First-principles data

formula & symmetry & theory & bulk modulus [GPa] \\
\hline
Zr3As & Pm-3n & PBEsol & 115 \\
W2IrRh & P4/mmm & PET-OMat-S (machine-learned potential) & 307 \\
NbNi6Ga & P-6m2 & PBEsol & 221 \\
V4SnC2Se & P-6m2 & PET-MAD-S 1.6 (machine-learned potential) & 153 \\
Cr6PdPtN2 & Fm-3m & PBEsol & 296 \\
Hf2RuAu & Fm-3m & SevenNet-l3i5 (machine-learned potential) & 167 \\
LaY3Ag4Te8 & P1 & MACE-MPA-0+D3(BJ) (machine-learned potential) & 44 \\
TiNb3V2Bi2 & I4mm & PBEsol & 145 \\
BaCdOPo & P6_3mc & PBEsol & 40 \\
NaMg2AlS4 & I-42m & PET-OMat-S (machine-learned potential) & 48 \\
BaAuSi2Ge & I4mm & SevenNet-0 (machine-learned potential) & 61 \\
NbRu2Cu & Fm-3m & PET-MAD-S 1.6 (machine-learned potential) & 204 \\